tetragonal AgMg8Hg7Te16 (1 1 1) surface in P-4 / r²SCAN / surface energy: 0.30 J m⁻²
trigonal Ge3SiO (2-1-11) surface in P3 / r²SCAN (remark: may be polar) / surface energy: 1.20 J m⁻²
trigonal TlSnNb2S4 (0001) surface in P-3m1 / r2SCAN+rVV10 / surface energy: 0.22 J m⁻²
orthorhombic VReN3 (0 0 1) surface in Cmcm / r²SCAN / surface energy: 1.67 J m⁻²
Hf5ZrN5 in C2/m, (101) surface / r²SCAN / surface energy: 1.72 J m⁻²
monoclinic Ac2Mo3O12 (0 1 0) surface in C2/c / r²SCAN / surface energy: 0.49 J m⁻²
Pb2Gd2O7 pyrochlore (2 1 1) surface / r²SCAN / surface energy: 1.30 J m⁻²
BaSc3S4 in I4/mmm, (100) surface / r²SCAN / surface energy: 0.18 J m⁻²
Li3Ti3Ta5Ir8Si8 in Amm2, (010) surface / r²SCAN / surface energy: 2.63 J m⁻²
Al2Cr4O9 in P321, (01-12) surface / r²SCAN / surface energy: 1.69 J m⁻²
tetragonal LiCuZnTe2 (1 0 0) surface in P-4m2 / r²SCAN / surface energy: 0.31 J m⁻²
Mg4InGa7Te16 in P-4, (111) surface / r²SCAN / surface energy: 0.36 J m⁻²
orthorhombic CdZn3S4 (1 2 0) surface in Pmn21 / r2SCAN+rVV10 / surface energy: 0.61 J m⁻²
triclinic Nd5NSe4 (1 1 0) surface in P-1 / r²SCAN / surface energy: 0.57 J m⁻²
orthorhombic Cs2P2S6 (2 1 1) surface in Immm / r²SCAN / surface energy: 0.10 J m⁻²
Co3Ir2Ga4Al2 in P-3m1, (01-13) surface, no spin / GGA-PBEsol / surface energy: 1.69 J m⁻²